First-principles data

* ordered Cs<sub>0.5</sub>K<sub>0.5</sub>AsF<sub>6</sub> in P-1: SevenNet-l3i5 (machine-learned potential) arithmetic mean of the Voigt and Reuss shear moduli 5.10 GPa, Young's modulus (Voigt–Reuss–Hill average) 13.64 GPa
* Cd1 Pb3 S4 (11-20) surface in R-3m, 6.1 Å thick: DFT (PBEsol) calculated electronic band gap 0.3 eV
* boron nitride (110) surface in F-43m, 5.1 Å thick: DFT (PBEsol) electron affinity 4.0 eV; vs measured: BN (cubic, F-43m): electron affinity = -0.3 eV
* Co in Fm-3m, (111) surface, 6.0 Å film: DFT (PBE) calculated electronic band gap 0.0 eV; vs measured: bulk Co (A1, Fm-3m): band gap = 0 eV (metallic, no gap)